First-principles data

formula  space group  theory  formation energy [eV per atom]
V2MoPd  P4/nmm, tetragonal  r²SCAN+D3(BJ)  -0.18
Ti4Pt4GeSi3  I-42m, tetragonal  r2SCAN  -1.04
Ti2TaSn  P4/mmm  PET-OMat-S (machine-learned potential)  -0.26
In2AlGaS4  P1, triclinic  PET-OMat-S (machine-learned potential)  -0.69